DFT results

Within HSE06, monoclinic BaSrZrTiO6 (Pm) (remark: doubtful: it includes the strain energy of another functional's geometry) is found to have an energy of mixing from BaSrTi2O6 and BaSrZr2O6 in the Amm2 structure of 17.67 meV/atom.